When gaseous Cr(CO)2 (name: dicarbonylchromium) is calculated with ωB97M-V without VV10//ωB97X-D3(BJ) (remark: spin-contaminated), the μ_tot is 3.32 D.

When gaseous Rh(hfac)(cod) (cod: 1,5-cyclooctadiene, hfac: hexafluoroacetylacetonato) is calculated with PBE0-D3(BJ), the molecular dipole is 3.61 D, the HOMO level is -6.47 eV, the computed H-L gap is 4.02 eV, the zero-point energy (ZPE) is 660.6 kJ mol⁻¹, the S⦵(298 K) is 608 J/(mol K) and the harmonic wavenumber of the strongest infrared band is 1236 cm-1.

When gaseous OsO is calculated with PBE0-D3(BJ) (remark: spin-orbit coupling is treated only roughly; a ground state's spin is unsure), the molecular dipole is 3.24 D, the HOMO level is -6.39 eV, the computed H-L gap is 2.69 eV, the zero-point energy (ZPE) is 5.9 kJ mol⁻¹, the S⦵(298 K) is 242 J/(mol K) and the harmonic wavenumber of the strongest infrared band is 982 cm-1.

We ran ωB97X-D3(BJ) on gaseous Mo(OSi(CH3)(OSiH3)2)(OH)F4 and found that its μ_tot is 1.87 D.

We ran PBE0-D3(BJ) on gaseous InBr3(CO) and found that its molecular dipole is 2.30 D, its HOMO level is -8.47 eV, its computed H-L gap is 5.98 eV, its zero-point energy (ZPE) is 23.1 kJ mol⁻¹, its S⦵(298 K) is 439 J/(mol K) and its harmonic wavenumber of the strongest infrared band is 2292 cm-1.

When gaseous CuHCl (name: chlorohydridocopper) is calculated with ωB97M-V without VV10//ωB97X-D3(BJ), the μ_tot is 2.75 D.

We ran PBE0-D3(BJ) on gaseous AlH2(CH3CH(CH3)O) and found that its magnitude of the electric dipole moment, μ is 0.94 D, its HOMO energy is -8.03 eV, its computed H-L gap is 6.99 eV, its zero-point energy (ZPE) is 293.1 kJ mol⁻¹ and its standard absolute entropy, 298 K is 351 J/(mol K).

When gaseous GeF2 is calculated with PBE0-D3(BJ), the molecular dipole is 2.60 D, the HOMO level is -9.11 eV, the computed H-L gap is 6.49 eV, the zero-point energy (ZPE) is 9.6 kJ mol⁻¹, the S⦵(298 K) is 271 J/(mol K) and the harmonic wavenumber of the strongest infrared band is 658 cm-1.

We ran PBE0-D3(BJ) on gaseous AsH2(NEtMe) and found that its molecular dipole is 0.94 D, its HOMO level is -6.36 eV, its computed H-L gap is 6.06 eV, its zero-point energy (ZPE) is 331.8 kJ mol⁻¹, its S⦵(298 K) is 361 J/(mol K) and its harmonic wavenumber of the strongest infrared band is 2075 cm-1.

When gaseous Sn(allyl)2 is calculated with PBE0-D3(BJ), the molecular dipole is 0.69 D, the HOMO level is -5.84 eV, the computed H-L gap is 5.13 eV, the zero-point energy (ZPE) is 366.2 kJ mol⁻¹, the S⦵(298 K) is 401 J/(mol K) and the harmonic wavenumber of the strongest infrared band is 1689 cm-1.

When gaseous Sc(C2H5)Br2 is calculated with ωB97X-D3(BJ), the μ_tot is 3.17 D.

When gaseous Rh(C8H12)(C7H7O) (C8H12 has SMILES CC1=C(C)C(C)=C1C, C7H7O has SMILES CC([O-])=C1C=CC=C1) (from the crystal with space group P-1, 2 formula units per primitive cell, hypothetical packing copied from the Co analogue) is calculated with rev-vdW-DF2, the total dipole moment μ_tot is 4.41 D and the average length of the Rh–C bonds is 2.184 Å.

We ran ωB97X-D3(BJ) on gaseous RhH(C2H4)2(SiH3)(acac) (acac: acetylacetonate) and found that its μ_tot is 2.21 D.

When gaseous SiCl (name: chlorosilylidyne radical) is calculated with ωB97M-V without VV10//ωB97X-D3(BJ), the μ_tot is 0.89 D.

When gaseous GeF(NH2)3 (name: triaminofluorogermane) is calculated with ωB97M-V without VV10//ωB97X-D3(BJ), the μ_tot is 0.41 D.

When gaseous LaCp2(hmds) (hmds: bis(trimethylsilyl)amido) is calculated with PBE0-D3(BJ), the molecular dipole is 0.19 D, the HOMO level is -6.27 eV, the computed H-L gap is 5.55 eV, the zero-point energy (ZPE) is 1034.6 kJ mol⁻¹, the S⦵(298 K) is 732 J/(mol K) and the harmonic wavenumber of the strongest infrared band is 1101 cm-1.

We ran ωB97M-V without VV10//ωB97X-D3(BJ) on gaseous ZrEtCl (name: chloro(ethyl)zirconium) (remark: a ground state's spin is unsure) and found that its μ_tot is 3.65 D.

We ran PBE0-D3(BJ) on gaseous Sn(SiMe3)Cl3 and found that its molecular dipole is 6.23 D, its HOMO level is -7.99 eV, its computed H-L gap is 6.37 eV, its zero-point energy (ZPE) is 302.2 kJ mol⁻¹, its S⦵(298 K) is 513 J/(mol K) and its harmonic wavenumber of the strongest infrared band is 859 cm-1.

We ran ωB97M-V without VV10//ωB97X-D3(BJ) on gaseous Br2 (name: bromine) and found that its μ_tot is 0.00 D and its electronic contribution to the mean static polarizability is 6.71 Å3.

When an isolated Ar⁰–Ca⁰ atom pair (lowest state found, positive when the dipole vector (− to +) points toward Ca) is calculated with scalar-relativistic r²SCAN, the dipole at 0.2 Å internuclear separation is 0.55 D, the dipole at 0.25 Å internuclear separation is -0.58 D, the dipole at 0.3 Å internuclear separation is -0.16 D, the dipole at 0.35 Å internuclear separation is 3.71 D, the dipole at 0.4 Å internuclear separation is 3.56 D and the dipole at 0.45 Å internuclear separation is 3.32 D.

When gaseous Zr(C16H34N2O2)2 (C16H34N2O2 has SMILES CN(CCN(C)CC([O-])C(C)(C)C)CC([O-])C(C)(C)C) (from the crystal with space group P-1, 2 formula units per primitive cell, an ordered model of a disordered crystal) is calculated with rev-vdW-DF2, the total dipole moment μ_tot is 1.67 D, the average length of the Zr–O bonds is 2.075 Å and the average length of the Zr–N bonds is 2.647 Å.

We ran PBE0-D3(BJ) on gaseous AsH2(NEt2) and found that its molecular dipole is 0.95 D, its HOMO level is -6.34 eV, its computed H-L gap is 6.07 eV, its zero-point energy (ZPE) is 406.5 kJ mol⁻¹, its S⦵(298 K) is 388 J/(mol K) and its harmonic wavenumber of the strongest infrared band is 2085 cm-1.

We ran ωB97M-V without VV10//ωB97X-D3(BJ) on gaseous Htriaz (name: 1,3-diisopropyltriazene) and found that its μ_tot is 1.30 D and its electronic contribution to the mean static polarizability is 15.9 Å3.

We ran scalar-relativistic r²SCAN on an isolated pair of neutral Kr and Pd atoms (lowest electronic state found, positive if the Pd end is positive) and found that its dipole at 0.7 Å internuclear separation is 1.01 D, its dipole at 0.8 Å internuclear separation is -0.70 D, its dipole at 0.9 Å internuclear separation is -0.95 D, its dipole at 1 Å internuclear separation is -0.03 D, its dipole at 1.1 Å internuclear separation is 0.81 D and its dipole at 1.2 Å internuclear separation is 1.34 D.

We ran PBE0-D3(BJ) on gaseous Pd(hfac)2 (hfac: hexafluoroacetylacetonato) and found that its molecular dipole is 0.00 D, its HOMO level is -7.88 eV, its computed H-L gap is 4.67 eV, its zero-point energy (ZPE) is 358.6 kJ mol⁻¹, its S⦵(298 K) is 698 J/(mol K) and its harmonic wavenumber of the strongest infrared band is 1242 cm-1.

When an isolated Ge⁰–Tl⁰ atom pair (lowest state found, positive when the dipole vector (− to +) points toward Tl) is calculated with scalar-relativistic r²SCAN, the dipole at 0.35 Å internuclear separation is -2.29 D, the dipole at 0.4 Å internuclear separation is -3.65 D, the dipole at 0.45 Å internuclear separation is -3.10 D, the dipole at 0.5 Å internuclear separation is 1.01 D, the dipole at 0.6 Å internuclear separation is 2.61 D and the dipole at 0.7 Å internuclear separation is -0.08 D.

When gaseous WH2Cl3 (name: trichlorodihydridotungsten) is calculated with ωB97M-V without VV10//ωB97X-D3(BJ) (remark: a structure keeps a stray imaginary mode), the μ_tot is 0.56 D.

We ran ωB97X-D3(BJ) on gaseous Ir(SiH3)(CO)3 and found that its μ_tot is 1.49 D.

When gaseous RuH2(CO) (name: carbonyldihydridoruthenium) is calculated with ωB97M-V without VV10//ωB97X-D3(BJ), the μ_tot is 3.97 D.

When an isolated N⁰–Cs⁰ atom pair (lowest state found, positive when the dipole vector (− to +) points toward Cs) is calculated with scalar-relativistic r²SCAN, the dipole at 1.8 Å internuclear separation is 5.61 D, the dipole at 2 Å internuclear separation is 5.05 D and the dipole at 2.2 Å internuclear separation is 6.27 D.

We ran PBE0-D3(BJ) on gaseous [GaMe2Br]2 and found that its molecular dipole is 0.01 D, its HOMO level is -7.54 eV, its computed H-L gap is 7.03 eV, its zero-point energy (ZPE) is 385.1 kJ mol⁻¹, its S⦵(298 K) is 548 J/(mol K) and its harmonic wavenumber of the strongest infrared band is 782 cm-1.

When gaseous GaPhCl2 (name: dichloro(phenyl)gallium) is calculated with ωB97M-V without VV10//ωB97X-D3(BJ), the μ_tot is 3.44 D.